Simulation summary

crystal; system; functional; remark; vibrational frequency in the harmonic approximation [cm⁻¹]
H-covered Si(001)-2×1; band of the Si-H stretch of SiH bonded to three Si (one mode per cell) at the reacting site after the step BH3(g) + H* → BH2* + H2(g) (at a surface Ge atom next to Si), 2.4 nm² cell; PBEsol; the product may have lower forms; 2120